We ran DFT-HSE06 on Ga incorporated on the In sublattice in Ni3Sn-type Ti3In (substitution level 1/6) and found that its substitution energy is -0.65 eV.
We ran DFT-HSE06 on Gd incorporated on the Y sublattice in YIrZn (P31m) (substitution level 1/9) (remark: doubtful: it includes the strain energy of another functional's geometry) and found that its substitution energy is 0.25 eV.
When Se incorporated on the Te sublattice (4-fold site) in PdTe4 (Pmna) (substitution level 1/32) is calculated with optB88-vdW (remark: doubtful: it includes the strain energy of another functional's geometry), the substitution energy is 0.05 eV.
We ran DFT-r2SCAN on Br incorporated on the Se sublattice in orthorhombic germanium selenide (substitution level 1/16) (remark: doubtful: it includes the strain energy of another functional's geometry) and found that its substitution energy is 0.71 eV.
When O substituting for Cl (next to 1 Mg and 2 Mn) in a sheet of Mg2MnCl6 (1 in 18) is calculated with vdW-DF-cx (remark: doubtful: it includes the strain energy of another functional's geometry), the substitution energy is -0.02 eV.
We ran BEEF-vdW on Cu incorporated on the Au sublattice (site 2 of 4) in Pt2PdAu9 (P4/mmm) (substitution level 1/18) (remark: doubtful: it includes the strain energy of another functional's geometry) and found that its substitution energy is -0.14 eV.
We ran DFT-PBEsol on Sb substituting for Si in FeSi (Pm-3m) (1 in 16) and found that its substitution energy is 3.75 eV.
When Au substituting for Ni in Hf2ZrNi (P4/mmm) (1 in 8) is calculated with AM05 (remark: doubtful: it includes the strain energy of another functional's geometry), the substitution energy is 0.00 eV.
We ran GAM on Sn substituting for Ge (site 1 of 2) in Ge (P43212) (1 in 48) (remark: doubtful: it includes the strain energy of another functional's geometry) and found that its substitution energy is 0.44 eV.
We ran DFT (LDA) on Cu incorporated on the Mg sublattice in Mg2ScPd2 (P-3m1) (substitution level 1/12) (remark: doubtful: it includes the strain energy of another functional's geometry) and found that its substitution energy is 1.04 eV.
We ran MACE-MPA-0 (machine-learned potential) on Bi incorporated on the Sn sublattice in MgTl2SnS4 (I-42m) (substitution level 1/4) and found that its substitution energy is 1.25 eV.
When Zn incorporated on the B sublattice (site 1 of 2) in tin tetraborate (Pmn21) (substitution level 1/16) is calculated with MS-B86bl (remark: doubtful: it includes the strain energy of another functional's geometry), the substitution energy is 4.77 eV.